First-principles data

Q: What does r2SCAN meta-GGA give for BiRuS (bismuth ruthenium sulfide) (P2_1/c, no. 14)?
A: The B0 is 126 GPa.

Task: estimate the r2SCAN meta-GGA result for Sc2RuAu intermetallic (P4/mmm, no. 123).
Answer: B0 132 GPa